Within one-shot HSE06 on r2SCAN+rVV10 orbitals and geometries, an unsupported 8-cation-layer (011) slab cleaved from ferroelectric o-HfO₂ (Pca21) (polar axis along c, under -3% biaxial strain, 1 OH⁻ adsorbed on the positive surface and 1 H⁺ on the negative surface per 35 Å² cell) (remark: not checked against measurements) is found to have an energy of the bulk counterpart under the same strain above the strain-free bulk P21/c phase of 155.6 meV per cation.

Within one-shot HSE06 on r2SCAN+rVV10 orbitals and geometries, a substrate-free ZrO₂ film 8 cation layers thick, cut parallel to the (100) plane of the tetragonal P42/nmc crystal (planes indexed in a 3.6 × 3.6 × 5.2 Å lattice, strained by +1.5% along both in-plane axes, bare surfaces) (remark: not checked against measurements) is found to have an energy of the bulk counterpart under the same strain above the strain-free bulk P21/c phase of 111.6 meV per cation.

an unsupported 8-cation-layer (011) slab cleaved from ferroelectric o-Hf₀.₅Zr₀.₅O₂ (Pca21) (polar axis c, Hf and Zr in alternate planes, at +1.5% biaxial strain, bare, faces named by its polarization as cut) was studied in r2SCAN on r2SCAN+rVV10 geometries (remark: not checked against measurements), where its energy of the bulk counterpart under the same strain above the strain-free bulk P21/c phase equals 65.7 meV per cation.